With r2SCAN, we obtain for an In atom (bonded to 5 O; 3.53 Å from the defect) at interstitial H (charge -1; as H on metal; nearest metals Ga at 1.5 Å, In at 2.0 Å, In at 2.8 Å, Ga at 3.1 Å and In at 3.5 Å) in a-In-Ga-O (cation ratio In:Ga = 1:1) (remark: such values missed their lab check, which had only other elements; a learned potential made the glass; usually not the lowest form at this charge) a quadrupole coupling C_Q of ¹¹⁵In of 311 MHz and a field-gradient asymmetry η of 0.45.